First-principles data

Q: What does ωB97X-D3(BJ) give for the gas-phase ligand exchange ScBr3 + AlH3 → ScHBr2 + AlH2Br?
A: The first reactant's reacting Sc–Br bond length is 2.41 angstrom, the Mayer's bond order for the reacting scandium-bromine bond in the first-listed reactant is 1.12, the q_Hirshfeld(Sc) in the first reactant is 0.59 e, the second reactant's reacting Al–H bond length is 1.59 angstrom, the second-reactant Mayer bond order for the Al–H bond that undergoes reaction is 0.95 and the Hirshfeld charge on Al in the second reactant is 0.49 e.

Task: estimate the ωB97X-D3(BJ) result for gaseous ScBr⁻ (doublet, anion of: scandium monobromide).
Answer: Sc–Br distance 2.587 angstrom

Task: estimate the ωB97X-D3(BJ) result for gaseous ScBr2(NH2) (name: amidodibromoscandium).
Answer: centre-to-ligand Sc–Br distance 2.447 angstrom, Sc–N distance 1.936 angstrom, bond angle ∠(Br–Sc–Br) 128 ° and angle Br-Sc-N 116 °

Task: estimate the ωB97X-D3(BJ) result for the entrance-channel complex of the gas-phase ScBr3 + Si2H6 → ScHBr2 + SiH3SiH2Br exchange reaction (singlet).
Answer: interatomic distance R(Sc-Br) for the bond cleaved during the reaction 2.44 angstrom, MBO of the Sc–Br bond that breaks in the reaction 1.01, interatomic distance R(Si-H) for the bond cleaved during the reaction 1.51 angstrom, MBO of the Si–H bond that breaks in the reaction 0.79, Sc-H internuclear distance for the bond formed in going from reactants to products 2.26 angstrom and MBO(Sc–H) for the bond formed during the reaction 0.16

Task: estimate the ωB97X-D3(BJ) result for the entrance-channel complex of the gas-phase ScBr3 + Al(CH3)3 → Sc(CH3)Br2 + Al(CH3)2Br exchange reaction (singlet).
Answer: interatomic distance R(Sc-Br) for the bond cleaved during the reaction 2.43 angstrom, MBO of the Sc–Br bond that breaks in the reaction 1.07, interatomic distance R(Al-C) for the bond cleaved during the reaction 1.99 angstrom, MBO of the Al–C bond that breaks in the reaction 0.90, Sc-C internuclear distance for the bond formed in going from reactants to products 2.42 angstrom and MBO(Sc–C) for the bond formed during the reaction 0.49

Q: What does ωB97X-D3(BJ) give for gaseous ScBr3⁻ (doublet, anion of: scandium tribromide)?
A: The centre-to-ligand Sc–Br distance is 2.543 angstrom and the bond angle ∠(Br–Sc–Br) is 120 °.

Task: estimate the ωB97X-D3(BJ) result for the reactant complex of the gas-phase silylation ScBr3 + SiH2Cl2 → Sc(SiHCl2)Br2 + HBr (singlet).
Answer: interatomic distance R(Sc-Br) for the bond cleaved during the reaction 2.44 angstrom, MBO of the Sc–Br bond that breaks in the reaction 0.99, interatomic distance R(H-Si) for the bond cleaved during the reaction 1.47 angstrom, MBO of the H–Si bond that breaks in the reaction 0.95, Sc-Si internuclear distance for the bond formed in going from reactants to products 3.55 angstrom and MBO(Sc–Si) for the bond formed during the reaction 0.02

Q: What does ωB97X-D3(BJ) give for gaseous ScBr⁺ (doublet, cation of: scandium monobromide)?
A: The Sc–Br distance is 2.367 angstrom.